{"compound": "LuPdGe", "space_group": "Imm2", "system": "r2SCAN structure, axes a < c < b", "method": "PBEsol + Boltzmann transport with a constant relaxation time", "remark": "the same calculation in r2SCAN missed its lab check on Hall coefficients for a constant mean free path; so anisotropic that a polycrystal's value can lie far from the mean", "ordinary Hall coefficient R0 at 295 K in a weak field parallel to a (negative for electron-like carriers) [×10⁻¹⁰ m³/C]": 2.62, "ordinary Hall coefficient for B ∥ b and ωcτ ≪ 1 at 295 K (RH < 0 for electrons) [×10⁻¹⁰ m³/C]": 13.5, "low-field ordinary RH (295 K, H ∥ c) [×10⁻¹⁰ m³/C]": 7.79, "orientation-averaged normal Hall coefficient at 295 K (low field, negative for n-type conduction) [×10⁻¹⁰ m³/C]": 7.97}